Simulation summary

Crystal, Symmetry, System, Functional, Result
TiMo, Pmmn, -, r2SCAN-L, electronic density of states near the Fermi level (within about 0.2 eV) 0.956 states/eV per atom
monoclinic Ca3PdCu, P21/m, -, r²SCAN, electronic density of states near the Fermi level (within about 0.2 eV) 0.447 states/eV per atom
orthorhombic V2TiMoO8 (0 1 0), Cmm2, 9.9 Å slab, r2SCAN+rVV10, electronic density of states near the Fermi level (within about 0.2 eV) 0.187 states/eV per atom; degree of spin polarisation around E_F 99.60 %; max. atomic spin moment m_s 1.420 Bohr magnetons
tetragonal SrRh2Sn2 (1 0 0), I4/mmm, 8.8 Å slab, GGA-PBEsol, electronic density of states near the Fermi level (within about 0.2 eV) 0.503 states/eV per atom